Simulation summary

| crystal | symmetry | system | functional | remark | result | lab value |
|---|---|---|---|---|---|---|
| hexagonal-diamond Ge | P6₃/mmc | - | LDA | - | mean density of states in a window of roughly ±0.4 eV centred on EF 0.074 states/eV per atom | - |
| (001)-oriented rutile GeO₂ surface | - | 8.7 Å thick film | HSE06@PBE | - | ionisation energy 8.47 eV | - |
| Na₂LiAg₂F₅ | Imm2 | - | PBE | - | average distance from Li to its 6 nearest neighbors 2.252 Å | - |
| (010)-oriented SnSi₂CGe₂ surface | Cm | 3.7 Å thick film | r2SCAN | - | calculated smallest valence-to-conduction band gap at the same k-point 1.144 eV | - |
| (001)-oriented C49 TiSi₂ surface | Cmcm | 7.1 Å thick film | LDA | - | vacuum work function 4.64 eV | TiSi2 (Fddd): work function 3.95 eV |
| (10-10)-oriented B4 MgO surface | - | 8.6 Å thick film | PBEsol | - | average distance from each atom to its closest neighbor 1.921 Å; separation of the film's two opposite outermost atomic planes 6.529 Å; separation of the closest pair of atoms 1.886 Å | - |
| (001)-oriented tetragonal scheelite BiVO₄ surface | - | 8.7 Å thick film | r2SCAN | - | surface energy σ 0.52 J m⁻² | - |
| CdI2-type MgI₂ | - | ultrathin sheet, 4-layer | LDA (VWN) | - | calculated smallest valence-to-conduction band gap at the same k-point 3.606 eV | - |
| Zr₄As₅P₃ | Pm | Sb substituting for As (site 3 of 5), 20% Sb substitution | MS2 | - | mean density of states in a window of roughly ±0.4 eV centred on EF 0.179 states/eV per atom | - |
| Al2NP | R-3m | (10-10) surface, 5.5 Å film | PBE | - | surface energy σ 0.31 J m⁻² | - |
| ZnSnO₃ | C2/m | - | PBEsol | - | unit cell dimension a 12.87 Å; cell length b 3.240 Å; lattice constant c 6.065 Å; density 6.284 g/cm3; average distance from each atom to its closest neighbor 1.961 Å; β (conventional cell) 104.0 ° | - |
| (110)-oriented chalcopyrite MgSiN₂ surface | I-42d | 8.2 Å thick film | HSE06@PBE | - | E_vac − E_CBM 2.48 eV | - |
| InGa₃N₄ | P3m1 | Mn substituting for Ga (site 2 of 3), 16.7% Mn substitution | r2SCAN | - | net spin magnetic moment per cell 4 μB; largest single-site spin moment (m_max) 3.797 μB | - |
| (11-20)-oriented HfTaCN surface | R3m | 4.7 Å thick film | PBEsol | - | calculated band gap 0.00 eV | - |
| ScAlO₃ | R3c | - | LDA | without LO-TO splitting | highest phonon wavenumber at q = 0 (without LO–TO splitting) 719 cm^-1 | - |
| TiTaW2 | Cmm2 | (010) surface, 6.9 Å film | PET-OMAD-S (machine-learned potential) | - | surface energy σ 2.78 J m⁻² | - |